Calculated properties

SiO2/Si(001), Si atom (bonded to 3 O at 1.62 to 1.63 Å and 1 Si at 2.48 Å; 1.2 Å from the defect's centre; 4.9 Å into the amorphous SiO2 from the interface) at an O vacancy (charge 0; 3.9 Å into the amorphous SiO2 from the interface) in a stack / hybrid DFT (HSE06) (remark: one small model of the interface) / ground-state IAO charge of Si 1.39 e